Crystal & Symmetry & System & Method & Remark & Result \\
\hline
MoSi & P213 & - & WC & doubtful: the average over energy may be far from the value at the Fermi level itself, and can even change the other way & near-Fermi-level density of states (DOS, window half-width ≈ 0.4 eV) 0.649 states/eV per atom \\
Co3V & I4/mmm & (100)-oriented surface, 5.2 Å thick layer & rev-vdW-DF2 & doubtful & magnetic moment 0.53 μB per atom \\
ilmenite cadmium metastannate & R-3 & - & PBE & doubtful & directional harmonic mean hole mass ⟨1/mh*⟩⁻¹ 2.631 m0 \\
NiAgIn & P3m1 & - & MACE-MPA-0 (machine-learned potential) & - & average volume per atom 16.5 Å3/atom \\